First-principles data

[r2SCAN] ordered In0.25Al0.75P (P-43m, cubic), substitutional Sn impurity at the P site (Sn_P), alloy with ordered site occupancies (remark: this charge state isn't settled): distance from the Sn atom to its nearest neighbour, Al (charge +2) = 2.63 Å, displacement of the Sn atom from the lattice site (charge +2) = 0.32 Å, distance from the Sn atom to its nearest neighbour, Al (charge +1) = 2.58 Å, displacement of the Sn atom from the lattice site (charge +1) = 0.21 Å